Calculated properties

Within DFT-PBEsol, Au migration by the interstitial mechanism in cubic Y2O3 in Ia-3 (path: the lowest for long-range travel, charge +1) (remark: not checked against measurements) is found to have a ΔP_min, lowest principal value of the transition-state elastic dipole tensor less the orientational average of the ground-state one (P > 0 for expansion) of -4.7 eV, an intermediate principal component of the activation elastic dipole, saddle point minus orientation-averaged ground state (positive if it expands the crystal) of 0.0 eV and a largest eigenvalue of ΔP_ij = P_ij(saddle) − ⟨P_ij(ground state)⟩ averaged over orientations (positive for lattice expansion) of 1.2 eV. the elementary step SiF2I* → SiFI* + F* on the Si-terminated (210) surface of HfSi (cell with b < c < a) was studied in optB88-vdW//rev-vdW-DF2 (remark: the same calculation in rev-vdW-DF2 missed its lab check), where its E_TS − E_IS, with the adsorbed reactant as initial state equals 0.33 eV. A Hf–Hf defect pair (Hf_{Si}–Hf_{Si}) in beta-trisilicon tetranitride (charge -1, spin 1/2, about C1 symmetry, nucleus: Si with 4 N at 1.67 to 1.77 Å, 3.07 Å from the atom with the most spin) was studied in hybrid DFT (HSE06), where its ∫(ρ↑ − ρ↓) dV over the atom's Voronoi cell equals 0.009 electrons, its atomic s spin population ρ_s (PAW sphere) equals 0.002 electrons, its atomic p spin population ρ_p (PAW sphere) equals 0.004 electrons and its N_d↑ − N_d↓ in the atom's PAW sphere equals 0.002 electrons. non-polar orthorhombic (Pbcn) HfO2 with Ce on 12.5% of the cation sites (clamped to the polar phase's (001) plane at -2% biaxial strain, in its own lowest orientation, one quasi-random Hf28Ce4O64 cell) was studied in HSE06 on r2SCAN+rVV10 geometries (remark: not checked against measurements), where its calculated bandgap energy (counting any defect levels) equals 3.96 eV. Within G0W0@ωB97X-D3(BJ)//ωB97X-D3(BJ), gaseous Cr(CO)5(NCMe) (name: (acetonitrile)pentacarbonylchromium) (remark: not checked against measurements) is found to have an ionization energy of occupied level 13, counted from the highest, degenerate levels grouped of 18.2 eV, an ionization energy of occupied level 14, counted from the highest, degenerate levels grouped of 18.3 eV, an ionization energy of occupied level 15, counted from the highest, degenerate levels grouped of 19.0 eV, an ionization energy of occupied level 16, counted from the highest, degenerate levels grouped of 25.8 eV, an ionization energy of occupied level 17, counted from the highest, degenerate levels grouped of 29.7 eV and an ionization energy of occupied level 18, counted from the highest, degenerate levels grouped of 33.8 eV. the reaction NiCp2(g) + 10 O2(g) → Ni(s) + 10 CO2(g) + 5 H2(g) was studied in ωB97M-V with measured sublimation enthalpies (remark: this method missed its lab check), where its ΔH_298K for the reaction equals -43.18 eV. Within r2SCAN molecular dynamics, one impact of a neutral 25 eV Xe atom on bare Cu(111) surface (normally incident on a substrate at 0 K, aimed 0.1 Å off the outermost copper atom, along a line 0.10 Å from top-layer copper and 1.36 Å from copper 2.1 Å beneath the top, depths from the outermost substrate atom, negative on the vacuum side) (remark: one trajectory, not a mean) is found to have an E_kin of the projectile at 64.8 fs of 1.92 eV, an E_kin of the projectile at 105 fs of 0.24 eV, an E_kin of the projectile at 236.6 fs of 0.95 eV, an E_kin of the projectile at 356.1 fs of 2.08 eV, an E_kin of the projectile at 430.3 fs of 2.08 eV and an E_kin of the projectile at 538 fs of 1.92 eV. Within LAK on r2SCAN geometries, an In atom (bonded to 5 O; 3.44 Å from the defect) at an O vacancy holding two H (charge +2; as one H on metal and a hydroxyl; the missing O was bonded to 1 Ga and 3 Zn; nearest metals Ga at 1.6 Å, Zn at 2.1 Å, Zn at 2.1 Å, Zn at 2.6 Å and In at 3.4 Å) in amorphous In-Ga-Zn oxide (In:Ga:Zn = 1:3:6) (remark: such values missed their lab check, which had only other elements; a learned potential made the glass) is found to have a ¹¹⁵In quadrupole coupling C_Q (eQV_zz/h) of 146 MHz. Within LAK on r2SCAN geometries, the F-43m AlSb host with oxygen incorporated at 3.12% of the antimony lattice positions (5.4×10²⁰ cm⁻³) (q = 0 dopants in a periodic supercell, undoped-host r2SCAN+rVV10 lattice parameters, 3m site symmetry, scalar-relativistic) (remark: not checked against measurements) is found to have a calculated centroid of the lowest majority-spin in-gap impurity band above the VBM of 0.34 eV, a calculated E_IB,bottom − E_V for the lowest majority-spin impurity band in the gap of 0.16 eV, a calculated E_top − E_VBM of the lowest majority-spin in-gap impurity band of 0.39 eV, an occupancy of the lowest majority-spin impurity band in the band gap of 100 %, an O character of the lowest majority spin in-gap impurity band of 6 % and a percentage of the lowest majority-spin in-gap impurity band on the neighbors of O of 27 %. The reaction Ga(CH3)3(g) + NH2* → NH(Ga(CH3)2)* + CH4(g) (exchange with a surface group; the two bonds swap partners) at a surface Al atom on otherwise clean AlN(10-10) (a neighbouring N bears H, 1.23 nm² cell) was studied in HSE06-D3(BJ)//r2SCAN+rVV10 (remark: not checked against measurements; the reference surface relaxed to a lower form; the surface rearranged as it relaxed), where its adsorption energy before reaction (negative if bound) equals -1.99 eV. Zn on Sn's site next to a vacancy of O in rutile SnO2 in P42/mnm (in its lowest form at each charge) was studied in HSEsol (remark: not checked against measurements), where its Ω_rel for q = +1 with E_F at the valence-band maximum equals 1.4 Å^3 and its relaxation volume (charge state +1, electron reservoir at the CBM) equals 10.0 Å^3. Within DD-PBE0 on HSE06 geometries, B on Si's site next to Cl on C's site in 4H-SiC in P63mc (4H polytype, charge +1, spin 1/2, on the hexagonal site of C and the quasi-cubic site of Si, about C1 symmetry, nucleus: Si with 3 C at 1.83 Å, 1 Cl at 2.48 Å and 3 Si at 2.64 Å, with the most spin) (remark: the isotropic part lacks core polarization) is found to have an A_iso(²⁹Si) of -91.6 MHz and an anisotropic HF interaction constant b for ²⁹Si (defined by A∥ = a + 2b) of -44.6 MHz. Within optB88-vdW//rev-vdW-DF2, Mo(C6H6)2(g) + 18 N2H4(g) → Mo(s) + 12 HCN(g) + 24 NH3(g) (remark: this method missed its lab check, putting depositions too far uphill) is found to have an E_elec(products) − E_elec(reactants) of -10.87 eV, a free energy change of the reaction at 200 °C, 1 bar of each gas of -25.61 eV, a free energy change of the reaction at 300 °C, 1 bar of each gas of -28.29 eV and a free energy change of the reaction at 400 °C, 1 bar of each gas of -30.99 eV. a polar Pca2_1 HfO2(001) slab between the (110) faces of two molybdenum electrodes shorted together (8 cation planes thick, bcc Mo strained to fit the film, abrupt single-domain model, polarization counted from cubic fluorite, with 1/2 N added for each outermost cation at its top interface, polarized toward the top interface) was studied in PBEsol with a finer k-mesh on r2SCAN+rVV10 geometries (remark: not checked against measurements; includes any change in the interface's reconstruction), where its ΔE vs. the stoichiometric interface (ref. N2, 0 K, uncorrected) equals -2.16 eV per N added. the reaction Rh(CH2CHCH2)(CO)2* → Rh(CO)2* + CH2CHCH2* on Si-terminated MnP-type RhSi(011) (axes b < a < c) precovered with 3.8 N(CH3)2 per nm² (A = 1.58 nm²) was studied in harmonic transition-state theory on rev-vdW-DF2 (remark: this method missed its lab check on clean surfaces' barriers; the saddle is mainly another motion than the bond's breaking; may be too fast, as any rise to the separated fragments isn't counted), where its log10(k_f/s⁻¹) at 200 °C equals 6.8, its log10(k_f/s⁻¹) at 300 °C equals 8.1, its log10(k_f/s⁻¹) at 400 °C equals 9.0 and its log10 of the reactive sticking probability at 300 °C, assuming no blocking by the layer equals 0.0. Within r2SCAN with half a core hole, an O atom (neighbours In at 2.08 Å (which has 5 O), In at 2.12 Å (5 O), In at 2.12 Å (6 O); 2.32 Å from the defect) at an O vacancy (charge +2; the missing O was bonded to 3 In and 1 Ga; nearest metals In at 2.4 Å, In at 2.5 Å, In at 2.5 Å, Ga at 2.5 Å and Ga at 3.2 Å) in a-In–Ga–Zn–O with cation ratio In:Ga:Zn = 1:4:1 (spectral broadening 1 eV, measured ZnO peak used as the energy calibration standard) (remark: such values missed their lab check; a learned potential made the glass; includes a lasting rearrangement of the glass) is found to have an O K-edge XANES onset energy at σ = 0.25 Mb of 531.55 eV, a normalized first moment of the O K-edge XAS spectrum over 528–548 eV of 538.14 eV, an O K-edge XANES peak energy (peak 1 of 2) of 533.1 eV and an energy of the 2nd of 2 peaks in the O K-edge XANES of 539.0 eV. Within B2GP-PLYP-D3(BJ)//ωB97X-D3(BJ), the gas-phase dissociative ionization e⁻ + TeMe(NiPr2) → Te(NiPr2)⁺ + CH3 + 2 e⁻ (remark: not checked against measurements; a ground state's spin is unsure) is found to have a thermodynamic threshold (T = 0 K) of 8.99 eV. the reaction Rh(cod)(Cp)* → Rh(cyclo[CH2CH2CHCHCH2CHCHCH])(Cp)* + H* on Rh(211) precovered with 7.9 O per nm² (1.78 nm² cell, cod: 1,5-cyclooctadiene) was studied in harmonic transition-state theory on RPBE//rev-vdW-DF2 (remark: the barrier may be too high, as the path starts above the reactants' lowest state; the layer rearranges into a higher form than its reference, and a lower one may exist; may be too fast, as any rise to the separated fragments isn't counted), where its log10 of the reactive sticking probability at 300 °C, assuming no blocking by the layer equals -36.7. An In atom (bonded to 5 O; 3.18 Å from the defect) at an O vacancy holding one H (charge -1; as H on metal; the missing O was bonded to 4 In; nearest metals In at 1.7 Å, In at 1.9 Å, In at 2.6 Å, In at 2.6 Å and In at 4.0 Å) in amorphous In-Ga-Zn oxide (In:Ga:Zn = 10:1:1) was studied in DFT (r2SCAN) (remark: such values missed their lab check, which had only other elements; a learned potential made the glass; it may ionize in a larger cell; metals trap two of the electrons, and in HSE06 such forms are almost never as stable as charge +1), where its ¹¹⁵In quadrupole coupling C_Q (eQV_zz/h) equals -152 MHz and its η (EFG) equals 0.60. Within HISS, interstitial oxygen near the interface between SiO2 and Si(111) (0.6 Å into the Si from interface 1, bonded to 2 Si at charge 0 and to 2 Si at charge -2, E_F at the Si VBM, vs. O2 molecules) (remark: one site in one model; not checked against measurements) is found to have an E_form(q = 0) of -4.07 eV. An O atom (bonded to 2 In, 1 Ga and 1 Zn; 3.33 Å from the defect) at an O vacancy (charge +2; the missing O was bonded to 3 In and 1 Zn; nearest metals Zn at 2.1 Å, In at 2.5 Å, In at 2.6 Å, In at 2.8 Å and Zn at 3.1 Å) in amorphous In-Ga-Zn oxide (In:Ga:Zn = 5:1:3) was studied in HSE06 on r2SCAN geometries (remark: such values missed their lab check; a learned potential made the glass; includes a lasting rearrangement of the glass), where its C_Q(¹⁷O) equals 3.14 MHz. A Ga atom (bonded to 4 O; 2.02 Å from the defect) at an O vacancy (charge +2; the missing O was bonded to 3 Ga; nearest metals Ga at 2.0 Å, Ga at 2.5 Å, Ga at 3.1 Å, Ga at 3.5 Å and Ga at 3.5 Å) in amorphous Ga-Zn-O with Ga:Zn = 2:1 was studied in LAK on r2SCAN geometries (remark: such values missed their lab check; a learned potential made the glass; the sign means little, as η is near 1), where its ⁷¹Ga quadrupole coupling constant (C_Q) equals -28.5 MHz. Within PBEsol on rescaled r2SCAN geometries, F trapped at a vacancy of C in Ti2CN in I41/amd (remark: not checked against measurements; the lowest interstitial has a host atom off its site, which may take a high barrier to reach; in the undisturbed crystal it would dissolve less, bind to vacancies much more strongly and perhaps move faster; the lone vacancy reconstructs, with one N atom moved from its own site to a site of C) is found to have a log₁₀ c_v for 50% F trapping at 100 °C (c_v in vacancies per host atom) of -59.8, a log₁₀ c_v for 50% F trapping at 400 °C (c_v in vacancies per host atom) of -33.1 and a log₁₀ c_v for 50% F trapping at 800 °C (c_v in vacancies per host atom) of -20.7. Within hybrid DFT (HSE06), Mn in an interstitial position (Mn_{i}) in hafnium zirconate (HfZrO4) in No. 65 (remark: a lower state may be missing; less sure for a partly filled d or f shell; the host's gap may be too narrow; this method missed its lab check) is found to have a (4+/3+) defect level above the top of the valence band of 1.37 eV, a (4+/3+) defect level below the bottom of the conduction band of 3.99 eV, a (3+/2+) defect level above the top of the valence band of 2.66 eV, a (3+/2+) defect level below the bottom of the conduction band of 2.70 eV, a (2+/+) defect level above the top of the valence band of 4.15 eV and a (2+/+) defect level below the bottom of the conduction band of 1.21 eV. Within r2SCAN-D4/SMD//B3LYP-D4, the formation of SiH(NH2)2(OSiH3) and H2O from SiH(NH2)2(SiH3) and H2O2 in aqueous solution (1 M undissociated species in pure water, implicit solvent only) (remark: checked against only a few measurements) is found to have a reaction Gibbs energy Δ_rG at 25 °C of -534.2 kJ/mol. An O–Si defect pair (O_{P}–Si_{In}) in indium monophosphide (InP) (charge +1, spin 1/2, about Cs symmetry, nucleus: In with 3 P at 2.54 to 2.56 Å, with the most spin, mean of 2 alike) was studied in hybrid DFT (HSE06) (remark: this charge is never the stable one), where its ∫(ρ↑ − ρ↓) dV over the atom's Voronoi cell equals 0.217 electrons, its atomic s spin population ρ_s (PAW sphere) equals 0.040 electrons, its atomic p spin population ρ_p (PAW sphere) equals 0.118 electrons and its N_d↑ − N_d↓ in the atom's PAW sphere equals 0.003 electrons. Within PBEsol on r2SCAN geometries, Pd on Hf's site in HfN in Fm-3m (rich limits set by the pure elements or spontaneous vacancies, ignoring other compounds) (remark: not checked against measurements) is found to have a dissolution energy of Pd from bulk Pd (Hf-rich) of 3.83 eV and a dissolution energy of Pd from bulk Pd (N-rich) of 1.93 eV. Within HSE06 on r2SCAN geometries, an O atom (bonded to 1 Ga and 3 Zn; 2.90 Å from the defect) at an O vacancy (charge +2; the missing O was bonded to 2 Ga and 1 Zn; nearest metals Ga at 2.1 Å, Zn at 2.6 Å, Zn at 3.0 Å, Ga at 3.3 Å and Zn at 3.4 Å) in amorphous Ga-Zn oxide (Ga:Zn = 1:5) (remark: such values missed their lab check; a learned potential made the glass; the sign means little, as η is near 1) is found to have a C_Q(¹⁷O) of -3.12 MHz. Within hybrid DFT (HSE06), a F–Ti defect pair (F_{O}–Ti_{Ga}) in β-gallia (charge +1, spin 1/2, on the O site with 3 Ga at a mean 1.91 Å and the Ga site with 6 O at a mean 2.00 Å, about C1 symmetry, nucleus: F with 1 Ga at 1.93 Å and 1 Ti at 2.14 Å, part of the defect, 2.14 Å from the atom with the most spin) (remark: in a test radical the isotropic part was over 25% off the all-electron value) is found to have an isotropic ¹⁹F hyperfine coupling constant of -4.88 MHz and an axial component b of the fluorine-19 hyperfine interaction (A∥ = a_iso + 2b) of 12.5 MHz. Within r2SCAN with half a core hole, an O atom (neighbours Ga at 1.89 Å (which has 5 O), In at 2.06 Å (5 O), In at 2.13 Å (5 O)) in amorphous In-Ga oxide (In:Ga = 1:2) (defect-free, quenched sample 5, 1 eV broadening, energy scale calibrated to ZnO's measured peak) (remark: not checked against measurements; a learned potential made the glass) is found to have a X-ray absorption cross-section σ at O K-edge peak 1 of 2 of 1.18 Mb and an absolute height of the 2nd of 2 peaks in the oxygen K-edge absorption spectrum of 0.95 Mb. One NO molecule in TiSi2O6 (amorphous) (at one cell's bottleneck, in a ring of 3 Ti, 3 Si and 6 O atoms, centred 2.16 Å from the nearest atom of the undisturbed glass, closest contact N to O 2.32 Å) was studied in PBE0-D3(BJ) on r2SCAN+rVV10 geometries (remark: not checked against measurements; a learned potential made the glass; the search can miss sites where the gas takes an electron or reacts), where its permeation barrier (highest point on the lowest-barrier path through the glass, relative to the free gas) equals 0.95 eV and its diffusion energy barrier ΔE_diff (top of the easiest pathway through the glass, with the lowest-energy site as zero) equals 1.25 eV. gaseous YCl2(OMe) (name: dichloro(methoxo)yttrium) was studied in G0W0@ωB97X-D3(BJ)//ωB97X-D3(BJ) (remark: not checked against measurements), where its ionization energy of occupied level 13, counted from the highest, degenerate levels grouped equals 34.0 eV.